Simulation summary

[r2SCAN+D3(BJ)] Pb2SnSiCl12 (space group No. 5) (remark: doubtful: it includes the strain energy of another functional's geometry): ΔE_mix vs. P312 PbSiCl6 and P312 PbSnCl6 = -0.101 meV atom⁻¹